Computed values

## LuGaF$_6$ [R$\bar{3}$]
r²SCAN results
ε(0): 6